When monoclinic NaInCr2O8·2H2O (space group C2/m) is calculated with DFT-r2SCAN, the electron effective mass m* is 4.10 mₑ. We ran DFT-r2SCAN on tetragonal Sr2PdIn8 (space group P4/mmm) and found that its R(450 nm) is 74 %, its R(550 nm) is 78 %, its R(633 nm) is 77 % and its R(650 nm) is 77 %. We ran DFT-r2SCAN on tetragonal Rh5AuGa4 (space group P4/mmm) and found that its Rh 4d PDOS at E_F (states/eV/Rh atom) is 0.44, its Au 5d PDOS at E_F (states/eV/Au atom) is 0.18, its Ga 4s PDOS at E_F (states/eV/Ga atom) is 0.012 and its Ga 4p PDOS at E_F (states/eV/Ga atom) is 0.083. We ran DFT-r2SCAN on monoclinic Ti3Cu2Ga4 (space group C2/m) and found that its 400–700 nm absorption cross section per volume of a sphere in water in the small-particle limit is 13 μm²/μm³ and its 700–1350 nm absorption cross section per volume of a sphere in water in the small-particle limit is 5.4 μm²/μm³. When orthorhombic SrCuVO4(OH) (space group P212121) is calculated with DFT-r2SCAN, the hole effective mass along c is 3.4 mₑ and the m_h* (∥ b) is 5.5 mₑ. When trigonal PdPt2Te6 (space group P-31m) is calculated with r²SCAN+rVV10, the Pt–Te nearest-neighbor distance is 2.70 Å and the Pd–Te nearest-neighbor distance is 2.72 Å. When rhombohedral LiSc(CO3)2 (space group R-3) is calculated with r²SCAN shifted to the HSE06 gap, the absorption threshold for vertical transitions at α = 1 μm⁻¹ is 6.21 eV, the calculated absorption edge offset above E_g is 0.22 eV, the absorption threshold for vertical transitions at α = 10 μm⁻¹ is 6.83 eV, the direct optical absorption coefficient α at λ = 589 nm is 0.00 per μm and the maximum theoretical PV efficiency for a 0.5-micrometer-thick absorber (direct absorption only) is 0.0 %. We ran r²SCAN+rVV10 on monoclinic Na3Mn2Te4 (space group C2/c) and found that its 3d orbital population per Mn atom (occupied states) is 5.4, its normalized first moment of the occupied Mn 3d projected density of states about E_F is -3.13 eV, its 5s orbital population per Te atom (occupied states) is 1.8, its normalized first moment of the occupied Te 5s projected density of states about E_F is -10.65 eV, its 5p orbital population per Te atom (occupied states) is 5.0 and its normalized first moment of the occupied Te 5p projected density of states about E_F is -2.09 eV. When Sc5ZrIn2 (space group Pbam) is calculated with DFT-r2SCAN, the C11 is 136 GPa, the C12 is 24.1 GPa, the C13 is 50.6 GPa, the C22 is 136 GPa, the C23 is 50.4 GPa and the C33 is 109 GPa. We ran DFT-r2SCAN on HfCoZn3 (space group P21/m) and found that its real dielectric function ε_1(633 nm) is -1.3 and its dielectric loss factor ε″ at 633 nm wavelength is 25. When monoclinic FeCrSe4 (space group C2/m) is calculated with r²SCAN+rVV10, the average Bader charge of Fe is 0.89 e, the average Bader charge of Cr is 1.21 e and the average Bader charge of Se is -0.53 e. When orthorhombic FeCoB (space group Fmmm) is calculated with DFT-r2SCAN, the R(450 nm) is 53 %, the R(550 nm) is 52 %, the R(633 nm) is 56 % and the R(650 nm) is 57 %.